crystal	space group	case	theory	remark	result
cubic Si	No. 227	V substituting for Si at the 30° Shockley partial, Burgers vector 1/6⟨112⟩, line along ⟨110⟩, glide plane (111), core structure: glide set, with its core atoms paired along the line, one defect per 15.4 Å of line	HSE06 on r2SCAN geometries	the same calculation in r2SCAN missed its lab check; for the charge and state that HSE06 prefers	binding energy to the dislocation (positive if they attract, Fermi level 0.16 eV above the valence band) 0.85 eV; binding energy to the dislocation (positive if they attract, Fermi level 1.11 eV above the valence band) 0.53 eV
cubic Al	No. 225	H interstitial at the (1/2)⟨110⟩ dislocation of 60° character, Burgers vector 1/2⟨110⟩, line along ⟨110⟩, glide plane (111), one defect per 8.5 Å of line	r2SCAN on PBEsol geometries	this method missed its lab check	binding energy to the dislocation (positive if they attract) 0.21 eV
cubic Ge	No. 227	P_Ge at a Lomer edge dislocation, Burgers vector 1/2⟨110⟩, line along ⟨110⟩, glide plane (001), core structure: 5/7 ring, one defect per 16.1 Å of line	DFT-r2SCAN	this method missed its lab check in Si; the clean dislocation would itself be charged; the crystal between the cell's cores is strongly sheared	binding energy to the dislocation (positive if they attract, charge +1) 0.76 eV
cubic Ir	No. 225	substitutional Sn (Ir site) at the 1/2⟨110⟩ dislocation of edge character, Burgers vector 1/2⟨110⟩, line along ⟨112⟩, glide plane (111), one defect per 9.4 Å of line	r2SCAN on PBEsol geometries	this method missed its lab check in other metals	binding energy to the dislocation (positive if they attract) 1.46 eV
cubic W	No. 229	Cu solute substituting for W at the screw dislocation with Burgers vector 1/2⟨111⟩, Burgers vector 1/2⟨111⟩, line along ⟨111⟩, one defect per 8.2 Å of line	r2SCAN on PBEsol geometries	this method missed its lab check	binding energy to the dislocation (positive if they attract) 0.94 eV
cubic Mo	No. 229	substitutional Ta (Mo site) at the mixed-character 1/2⟨111⟩ dislocation with 71° between line and Burgers vector, Burgers vector 1/2⟨111⟩, line along ⟨111⟩, glide plane (110), one defect per 8.1 Å of line	DFT-PBEsol	the same calculation in r2SCAN missed its lab check in other metals	binding energy to the dislocation (positive if they attract) 0.17 eV
GaAs	F-43m	Ga on As's site at the Ga core of the 90° Shockley partial, Burgers vector 1/6⟨112⟩, line along ⟨110⟩, glide plane (111), core structure: glide set, with the double-period reconstruction, one defect per 16.0 Å of line	DFT-r2SCAN	this method missed its lab check in Si	binding energy to the dislocation (positive if they attract, Fermi level 0.21 eV above the valence band) 1.63 eV; binding energy to the dislocation (positive if they attract, Fermi level 0.82 eV above the valence band) 0.54 eV
SiC	P63mc	Sn on Si's site at the Si core of the basal 30° Shockley partial, 4H polytype, Burgers vector 1/3⟨1-100⟩, line along ⟨11-20⟩, glide plane (0001), core structure: glide set, with its core atoms paired along the line, one defect per 12.3 Å of line	DFT-r2SCAN	this method missed its lab check in Si	binding energy to the dislocation (positive if they attract, charge 0) 0.62 eV